Simulation summary

Task: estimate the DFT (PBEsol) result for Br₄Cl₄Cu₂In₃Tl (space group Amm2).
Answer: mean distance from In to its 9 nearest neighbours 3.259 Å

Task: estimate the r2SCAN meta-GGA result for Al₂In₂Mo₂Sc (space group Imm2).
Answer: mean distance from In to its 9 nearest neighbours 2.838 Å